{"formula": "SnSbTe3", "sg": "P21/m", "xc": "r2SCAN+rVV10", "volume [Å³/atom]": 32.4}
{"formula": "Al2LaC2", "sg": "P-3m1", "xc": "MACE-MPA-0 (machine-learned potential)", "volume [Å³/atom]": 14.1}
{"formula": "Rh2Cu2Zn3", "sg": "R-3m", "xc": "r2SCAN+SOC", "volume [Å³/atom]": 12.9}
{"formula": "CuGe2As3", "sg": "Cc", "xc": "r²SCAN", "volume [Å³/atom]": 22.0}
{"formula": "In2Rh", "sg": "Fm-3m", "xc": "LDA", "volume [Å³/atom]": 20.1}
{"formula": "InGa6P2N2Sb3", "sg": "Cm", "xc": "r²SCAN", "volume [Å³/atom]": 21.0}
{"formula": "SnPb4Se5S", "sg": "C2/m", "xc": "PET-MAD-S 1.6 (machine-learned potential)", "volume [Å³/atom]": 29.1}
{"formula": "SnLiRbBr5Cl", "sg": "P1", "xc": "r²SCAN", "volume [Å³/atom]": 34.5}